DFT results

According to HSE06 on r2SCAN+rVV10 geometries, an unsupported 6-cation-layer ZrO2 (010) slab cleaved from the monoclinic P21/c phase (2 NH3 adsorbed on each surface per 27 Å² cell) (remark: not checked against measurements) has a surface energy σ (mean of both faces, relative to the crystal and free NH3 at 0 K) of 0.76 J/m², a ΔE vs. bulk m-phase (P21/c) and free NH3 at 0 K of 211.4 meV per cation and a ΔE_ads per NH3 vs. the bare slab (exothermic if negative) of -0.450 eV.
At the HSE06 on r2SCAN+rVV10 geometries level, a polar o-phase (Pca21) Hf0.5Zr0.5O2 (001) film with 4 layers of metal ions and vacuum on both sides (polar c axis, layer-by-layer Hf/Zr ordering, coverage of 2 H2O on each face with 1 H⁺ relocated from the positive to the negative face, both per 26 Å²) (remark: not checked against measurements) shows a surface energy σ (mean of both faces, relative to the crystal and free H2O at 0 K) of -0.11 J/m², a ΔE vs. bulk m-phase (P21/c) and free H2O at 0 K of 22.1 meV per cation and a parent-crystal ΔE vs. bulk monoclinic (P21/c) of 67.1 meV per cation.
According to one-shot HSE06 on r2SCAN+rVV10 orbitals and geometries, a slab model of the antipolar orthorhombic Pbca HfO2 (100) surface (free-standing, 7 cation layers) (indexed with a = 10.0 Å, b = 5.2 Å, c = 5.0 Å, no adsorbates) (remark: not checked against measurements) has a surface energy σ (mean of both faces) of 2.01 J/m², an energy above the bulk monoclinic (P21/c) polymorph of 527.7 meV per cation and a parent-crystal ΔE vs. bulk monoclinic (P21/c) of 56.9 meV per cation.
At the r2SCAN+rVV10 level, a free-standing (110) film of 4 cation layers cut from rutile (P42/mnm) SnO2 (2×1 cell, with 1 NH3 taken up on each face per 43 Å² cell) (remark: not checked against measurements) shows a surface energy σ (mean of both faces, relative to the crystal and free NH3 at 0 K) of 0.83 J/m², a ΔE vs. bulk rutile (P42/mnm) + free NH3 at 0 K of 277.0 meV per cation and a ΔE_ads per NH3 vs. the bare slab (exothermic if negative) of -1.850 eV.
According to r2SCAN+rVV10, an unsupported w-GaN(0001) film (P6_3mc, 3 cation layers) (3 each of F⁻ and H⁺ adsorbed on the positive and negative surfaces, respectively, per 2×2 cell of 35 Å²) (remark: not checked against measurements) has a surface energy σ (mean of both faces, relative to the crystal and free HF at 0 K) of 0.24 J/m² and a relative energy (bulk P63mc wurtzite plus free HF at 0 K set to zero) of 88.4 meV per cation.
According to r2SCAN+rVV10//rev-vdW-DF2, the (11-21) face of TaSi2 (tantalum silicide) (P6422, hexagonal) (outer planes as cut: Si/TaSi/TaSi2/TaSi at depths of 0.0/0.1/0.4/0.8 Å) (remark: not checked against measurements) has a surface energy σ of 2.35 J/m².
According to optB88-vdW//rev-vdW-DF2, the (01-11) intermetallic Ni2Al3 surface (P-3m1, trigonal) (outer planes as cut: Ni/Al/Ni/Al at depths of 0.0/0.5/1.1/1.4 Å, axes: 4.0 × 4.0 × 4.9 Å) (remark: not checked against measurements) has a surface energy σ (at mid-range chemical potentials) of 2.57 J/m².
At the rev-vdW-DF2 level, the (111) face of ZrSi2 (zirconium silicide) (Cmcm, orthorhombic) (outer planes as cut: Si/Si2/Si/Zr at depths of 0.0/0.8/1.6/1.7 Å, axes: 3.7 × 14.8 × 3.7 Å) (remark: not checked against measurements) shows a surface energy σ (at mid-range chemical potentials) of 2.10 J/m², a surface energy σ (Si-poor limit) of 2.14 J/m² and a surface energy σ (Si-rich limit) of 2.06 J/m².
According to r2SCAN+rVV10, an unsupported (100) nanosheet of 12 cation layers taken from cubic rock-salt AlN (Fm-3m) (no adsorbates) (remark: not checked against measurements) has a surface energy σ (mean of both faces) of 1.81 J/m², an energy relative to bulk wurtzite (P63mc) of 442.2 meV per cation, an energy of the crystal that it was cut from relative to the bulk wurtzite (P63mc) phase of 289.1 meV per cation and an absolute vacuum-level difference between the two surfaces of 0.00 eV.
At the optB88-vdW//rev-vdW-DF2 level, the (100) intermetallic CuAl surface (C2/m, monoclinic) (outer planes as cut: AlCu/Cu/Al/Al at depths of 0.0/1.1/1.2/1.5 Å, axes: 12.1 × 4.1 × 6.9 Å) (remark: not checked against measurements) shows a surface energy σ of 1.79 J/m².
At the r2SCAN+rVV10 level, a freestanding (0001)-oriented α-Ga2O3 (corundum structure, R-3c) film 5 cation layers thick (indexed with a = 5.0 Å, b = 5.0 Å, c = 13.4 Å, no adsorbates) (remark: not checked against measurements) shows a surface energy σ (mean of both faces) of 1.50 J/m², an energy relative to the bulk β (C2/m) phase of 403.8 meV per cation, an energy of the crystal that it was cut from relative to the bulk β (C2/m) phase of -1.3 meV per cation and an absolute vacuum-level difference between the two surfaces of 0.00 eV.
According to optB88-vdW//rev-vdW-DF2, the (10-12) intermetallic WAl5 surface (P6322, hexagonal) (outer planes as cut: Al2/Al2/Al2/AlW at depths of 0.0/0.5/1.0/1.5 Å) (remark: not checked against measurements) has a surface energy σ (at mid-range chemical potentials) of 1.51 J/m².
At the optB88-vdW//rev-vdW-DF2 level, the (110) intermetallic PdAl surface (P213, cubic) (outer planes as cut: AlPd/Al/Al/AlPd at depths of 0.0/0.7/1.1/1.7 Å) (remark: not checked against measurements) shows a surface energy σ (at mid-range chemical potentials) of 1.80 J/m².
At the RPBE on rescaled PBEsol geometries level, the (223) Rh surface (Fm-3m, cubic) (non-reconstructed, misoriented from the (111) plane) (remark: not checked against measurements) shows a surface energy σ of 2.01 J/m².
According to RPBE//rev-vdW-DF2, the (102) face of Rh2Si (rhodium silicide) (Pnma, orthorhombic) (outer planes as cut: Rh/Rh/Rh/Rh at depths of 0.0/0.5/0.9/1.1 Å, axes: 5.5 × 3.9 × 7.4 Å) (remark: not checked against measurements) has a surface energy σ (at mid-range chemical potentials) of 2.48 J/m².
At the PBEsol on r2SCAN+rVV10 geometries level, a freestanding anatase-phase (I41/amd) TiO2 nanosheet with (001) faces and 6 cation layers (peroxo groups on both faces, from 2 extra O on each per 57 Å², 2×2 cell) (remark: not checked against measurements) shows a surface energy σ (mean of both faces, relative to the crystal and free O2 at 0 K) of 1.03 J/m², a ΔE_rxn for bare film + O2 → surface peroxide, per O added (negative if exothermic) of -0.120 eV and an absolute vacuum-level difference between the two surfaces of 0.01 eV.
At the rev-vdW-DF2 level, the (101) surface of Mo5Si3 (I4/mcm) (outer planes as cut: Si/Mo/MoSi/Mo at depths of 0.0/0.3/0.4/0.5 Å, axes: 9.7 × 9.7 × 4.9 Å) (remark: not checked against measurements) shows a surface energy σ (at mid-range chemical potentials) of 2.56 J/m², a surface energy σ (Si-poor limit) of 2.58 J/m² and a surface energy σ (Si-rich limit) of 2.55 J/m².
According to one-shot HSE06 on r2SCAN+rVV10 orbitals and geometries, a free-standing (001) film of 6 cation layers cut from θ (C2/m) Al2O3 (indexed on a 11.8 × 2.9 × 5.6 Å cell, 2×1 cell, with 5 H2O taken up on each face per 34 Å² cell) (remark: the same calculation in r2SCAN+rVV10 missed its lab check) has a surface energy σ (mean of both faces, relative to the crystal and free H2O at 0 K) of -0.91 J/m² and a ΔE_ads per H2O vs. the bare slab (exothermic if negative) of -1.392 eV.
According to r2SCAN+rVV10, an unsupported (100) nanosheet of 8 cation layers taken from cubic rock-salt MgO (Fm-3m) ((2×2) surface cell of 35 Å², 2 NH3 adsorbed per side) (remark: not checked against measurements) has a surface energy σ (mean of both faces, relative to the crystal and free NH3 at 0 K) of 0.73 J/m² and an energy relative to the bulk rock salt (Fm-3m) phase and free NH3 at 0 K of 99.5 meV per cation.
At the r2SCAN+rVV10//rev-vdW-DF2 level, the (101) surface of PtSi (Pnma) (outer planes as cut: Pt/Pt/Pt2/Si at depths of 0.0/0.1/1.6/1.8 Å, axes: 5.7 × 3.6 × 6.0 Å) (remark: not checked against measurements) shows a surface energy σ (at mid-range chemical potentials) of 3.06 J/m².
According to LDA on rescaled PBEsol geometries, the (301) intermetallic NiAl surface (Pm-3m, cubic) (off-axis (100) (Al termination), non-reconstructed, step termination of lowest PBEsol energy at midpoint μ, min. coordination 8 at Al, aluminum deficiency of 0.5 atoms/period after accounting for bulk and terraces) (remark: not checked against measurements) has a surface energy σ (chemical potentials midway between the pure elements' limits) of 2.15 J/m².
At the rev-vdW-DF2 level, the (210) face of HfSi (hafnium silicide) (Pnma, orthorhombic) (outer planes as cut: Si2/Si2/Hf2/Hf2 at depths of 0.0/1.7/1.9/2.4 Å, axes: 6.9 × 3.8 × 5.2 Å) (remark: not checked against measurements) shows a surface energy σ (at mid-range chemical potentials) of 2.32 J/m², a surface energy σ (Si-poor limit) of 2.56 J/m² and a surface energy σ (Si-rich limit) of 2.08 J/m².
At the RPBE//rev-vdW-DF2 level, the (201) face of CoSi (cobalt silicide) (P213, cubic) (outer planes as cut: Si/Si/Si/Co at depths of 0.0/0.4/0.6/0.8 Å) (remark: not checked against measurements) shows a surface energy σ (at mid-range chemical potentials) of 1.81 J/m².